Computed values

Mg3SiO4F2 norbergite by derived from the RPA on the volume (on r²SCAN's orbitals) → density by the RPA 3.199 g/cm³; vs measured: density 3.194 g/cm³ (norbergite, 298 K, X-ray diffraction)